Simulation summary

RhInSn3 [C2/m]; r2SCAN; electrons per atom (filled shells, Rh 4d): 8.5; band centre from the Fermi level (filled shells, Rh 4d): -2.74 eV; electrons per atom (filled shells, In 5s): 1.2; band centre from the Fermi level (filled shells, In 5s): -5.25 eV; electrons per atom (filled shells, In 5p): 1.8; band centre from the Fermi level (filled shells, In 5p): -3.79 eV
C<sub>4</sub>H<sub>16</sub>B<sub>10</sub> [C2/c, No. 15]; r2SCAN+rVV10; electrons per atom (filled shells, C 2p): 3.3; band centre from the valence band top (filled shells, C 2p): -3.19 eV; electrons per atom (filled shells, H 1s): 0.9; band centre from the valence band top (filled shells, H 1s): -2.89 eV; electrons per atom (filled shells, B 2p): 2.3; band centre from the valence band top (filled shells, B 2p): -2.69 eV